DFT results

- EuVHO2 (P4/mmm): r2SCAN E_f -2.29 eV atom⁻¹
- Th2CdAl3 (P6/mmm): r2SCAN E_f -0.39 eV atom⁻¹
- SrGe(BO3)2 (P21/c): r2SCAN E_f -2.49 eV atom⁻¹
- BaCuSe2 (I4/mmm): r2SCAN E_f -1.23 eV atom⁻¹
- Rb2PtI4 (P4/mmm): HSE06 E_f -1.09 eV atom⁻¹
- SrLaTiO4 (I4mm): r2SCAN E_f -3.37 eV atom⁻¹
- MgZrSb (P4/nmm): PBE E_f -0.55 eV atom⁻¹
- Ni3Zn2Si (P-3m1): r2SCAN E_f -0.35 eV atom⁻¹
- Y2Co3 (Cmce), no spin: r2SCAN E_f 0.07 eV atom⁻¹
- TlVHBr2 (Cmcm): r2SCAN+U+rVV10 E_f -0.70 eV atom⁻¹
- CrFe5N2 (C2): PBE E_f -0.09 eV atom⁻¹
- FeCrO2(OH)2 (P21): r2SCAN+U E_f -1.70 eV atom⁻¹
- SrSiAsP (I212121): r2SCAN+rVV10 E_f -0.79 eV atom⁻¹
- K2Ge4Se9 (P1): r2SCAN E_f -0.57 eV atom⁻¹
- FeNbI6 (P-1): r2SCAN+U E_f -0.44 eV atom⁻¹
- BaHgO2 (P-6m2): r2SCAN E_f -1.75 eV atom⁻¹
- Sm3AgSiS7 (P63): r2SCAN E_f -1.75 eV atom⁻¹
- Ag2BaSiSe4 (I222): HSE06 E_f -0.93 eV atom⁻¹
- Na3LaZnS4 (R3m): r2SCAN+rVV10 E_f -1.53 eV atom⁻¹
- ScRu2Si2 (I4/mmm): r2SCAN E_f -0.85 eV atom⁻¹
- KCrI3 (Pnma): r2SCAN E_f -1.01 eV atom⁻¹
- Li5Pd6In5 (C2/m): r2SCAN+rVV10 E_f -0.54 eV atom⁻¹
- CaBi2Te4 (R-3m): rev-vdW-DF2 E_f -0.62 eV atom⁻¹
- VFeBe4 (P-3m1): r2SCAN E_f -0.24 eV atom⁻¹
- Au2SnBr2F4 (Fmmm): r2SCAN+rVV10 E_f -1.49 eV atom⁻¹
- LuIrIn5 (I4mm), spin-unpolarized: r2SCAN E_f -0.33 eV atom⁻¹
- CePtSb (P63mc): r2SCAN E_f -1.27 eV atom⁻¹
- EuYbAs (I4/mmm): r2SCAN E_f -1.18 eV atom⁻¹
- NaCuF3 (P-1): r2SCAN E_f -2.32 eV atom⁻¹
- LiMnNiSi (P-3m1): r2SCAN E_f -0.32 eV atom⁻¹
- CdPtF4 (I4/mcm): r2SCAN E_f -1.79 eV atom⁻¹
- NaPdCrF6 (R3): r2SCAN+rVV10 E_f -2.51 eV atom⁻¹